Crystal & Symmetry & Case & Method & Remark & Result \\
\hline
CsRbAg2S6 & C2 & - & DFT-PBEsol & - & m$_{h}$* (harmonic average over directions) 1.508 m_0; ΔH$_{mix}$ relative to CsAgS$_{3}$ (C2/c) and RbAgS$_{3}$ (C2/c) 2.010 meV/atom \\
Fe-Ir-Pt-Al compound Fe$_{6}$IrPtAl$_{8}$ & I4/mmm & - & BEEF-vdW & doubtful: it includes the strain energy of another functional's geometry & ΔH$_{mix}$ relative to Fe$_{3}$PtAl$_{4}$ (P4/mmm) and Fe$_{3}$IrAl$_{4}$ (P4/mmm) -1.914 meV/atom \\
BaCaRh2Ge2 & P4mm & neutral Ge-on-Rh antisite, 24-atom cell & EV93 & - & density of states N(E) averaged over approximately E$_{F}$ ± 0.4 eV 0.593 states/eV per atom \\
Cd6S5Se & P2/m & - & DFT-PBEsol & - & density of states N(E) averaged over approximately E$_{F}$ ± 0.4 eV 0.204 states/eV per atom \\
perovskite YGaO3 & Pnma & P substituting for O (4-fold site), 1 in 24 & hybrid DFT (HSE06) & - & energy of substitution 8.01 eV \\
Mo$_{3}$Ti$_{4}$ & R$\bar{3}$m & - & r²SCAN+SOC & doubtful: it includes the strain energy of another functional's geometry & E$_{form}$ -0.05 eV atom⁻¹ \\
V$_{5}$TiSb$_{2}$ & P$\bar{4}$m2 & neutral vanadium-on-titanium antisite, 32 atoms per supercell, pure elements as reference & DFT (LDA) & doubtful: it includes the strain energy of another functional's geometry & formation enthalpy 0.30 eV \\
Cu$_{2}$PdHf$_{2}$ & P4/mbm & silver-on-palladium substitution, 1 of 6 replaced & OFR2 & doubtful: it includes the strain energy of another functional's geometry & energy of substitution 1.05 eV \\